Calculated properties

Calculations on ZnCu2Pd6 (No. 12) with DFT (r2SCAN) yield an absorptive part ε_2 of the interband dielectric function averaged from 800 to 2500 nm of 52.

With DFT (r2SCAN), we obtain for Au4AgCuPd2 (No. 123) an absorptive part ε_2 of the interband dielectric function averaged from 800 to 2500 nm of 13.

With DFT (r2SCAN), we obtain for Ru2Hf3Mg (No. 123) an absorptive part ε_2 of the interband dielectric function averaged from 800 to 2500 nm of 33.

With r²SCAN+rVV10, we obtain for Ba2CuSb3 (Fmmm) an absorptive part ε_2 of the interband dielectric function averaged from 800 to 2500 nm of 15.

Calculations on GaSrGe (No. 44) with DFT (r2SCAN) yield an absorptive part ε_2 of the interband dielectric function averaged from 800 to 2500 nm of 16.

With DFT (r2SCAN), we obtain for Al2Zr2Y (No. 127) an absorptive part ε_2 of the interband dielectric function averaged from 800 to 2500 nm of 25.

Calculations on ordered Hf1.5Zr0.5Rh (No. 99) with DFT (r2SCAN) yield an absorptive part ε_2 of the interband dielectric function averaged from 800 to 2500 nm of 33.

With DFT (r2SCAN), we obtain for Ga3PdScY2Ge2 (No. 38) an absorptive part ε_2 of the interband dielectric function averaged from 800 to 2500 nm of 27.

With DFT (r2SCAN), we obtain for Ru12Ca2P7 (No. 174) an absorptive part ε_2 of the interband dielectric function averaged from 800 to 2500 nm of 38.

With DFT (r2SCAN), we obtain for InPd6Sr2Sb (No. 12) an absorptive part ε_2 of the interband dielectric function averaged from 800 to 2500 nm of 28.

Calculations on SnPdSc (No. 189) with DFT (r2SCAN) yield an absorptive part ε_2 of the interband dielectric function averaged from 800 to 2500 nm of 21.

Calculations on SnRhY2Si (No. 12) with DFT (r2SCAN) yield an absorptive part ε_2 of the interband dielectric function averaged from 800 to 2500 nm of 24.

Calculations on ScTi2W (P4/mmm) with DFT (r2SCAN) yield an absorptive part ε_2 of the interband dielectric function averaged from 800 to 2500 nm of 32.

With DFT (r2SCAN), we obtain for Cu3MgSr2Sb4 (No. 115) an absorptive part ε_2 of the interband dielectric function averaged from 800 to 2500 nm of 4.0.

Calculations on AuZr3C2 (No. 194) with DFT (r2SCAN) yield an absorptive part ε_2 of the interband dielectric function averaged from 800 to 2500 nm of 29.

With DFT (r2SCAN), we obtain for RhNi2Zr (No. 123) an absorptive part ε_2 of the interband dielectric function averaged from 800 to 2500 nm of 20.

With DFT (r2SCAN), we obtain for FeV2B2 (No. 71) an absorptive part ε_2 of the interband dielectric function averaged from 800 to 2500 nm of 43.

With DFT (r2SCAN), we obtain for AlTi4Si7 (No. 119) an absorptive part ε_2 of the interband dielectric function averaged from 800 to 2500 nm of 31.

With DFT (r2SCAN), we obtain for Ca3NiGa3Ge2 (P-62m) an absorptive part ε_2 of the interband dielectric function averaged from 800 to 2500 nm of 24.

Calculations on ZnCu3Ca2As4 (No. 115) with DFT (r2SCAN) yield an absorptive part ε_2 of the interband dielectric function averaged from 800 to 2500 nm of 6.9.

Calculations on ordered HfGa0.5Al0.5 (No. 38) with DFT (r2SCAN) yield an absorptive part ε_2 of the interband dielectric function averaged from 800 to 2500 nm of 19.

With DFT (r2SCAN), we obtain for Pt3RhSc4 (No. 123) an absorptive part ε_2 of the interband dielectric function averaged from 800 to 2500 nm of 12.

With DFT (r2SCAN), we obtain for Al2ZnPd8 (No. 12) an absorptive part ε_2 of the interband dielectric function averaged from 800 to 2500 nm of 32.

With DFT (r2SCAN), we obtain for PtRh2La2Si3 (No. 38) an absorptive part ε_2 of the interband dielectric function averaged from 800 to 2500 nm of 34.

Calculations on CaY3Pd12 (P4/mmm) with DFT (r2SCAN) yield an absorptive part ε_2 of the interband dielectric function averaged from 800 to 2500 nm of 9.8.

With r²SCAN+rVV10, we obtain for Y3ScSb2 (Immm) an absorptive part ε_2 of the interband dielectric function averaged from 800 to 2500 nm of 17.

With DFT (r2SCAN), we obtain for Zn4Pd15Sc (No. 123) an absorptive part ε_2 of the interband dielectric function averaged from 800 to 2500 nm of 40.

With DFT (r2SCAN), we obtain for Rh2HfSc3 (No. 26) an absorptive part ε_2 of the interband dielectric function averaged from 800 to 2500 nm of 33.

Calculations on RhNi3Mg4 (No. 166) with DFT (r2SCAN) yield an absorptive part ε_2 of the interband dielectric function averaged from 800 to 2500 nm of 41.

With DFT (r2SCAN), we obtain for PbPdCa (No. 189) an absorptive part ε_2 of the interband dielectric function averaged from 800 to 2500 nm of 31.

Calculations on Mg3CuAu4 (P4/mmm) with DFT (r2SCAN) yield an absorptive part ε_2 of the interband dielectric function averaged from 800 to 2500 nm of 34.

With DFT (r2SCAN), we obtain for PtLaP (No. 194) an absorptive part ε_2 of the interband dielectric function averaged from 800 to 2500 nm of 16.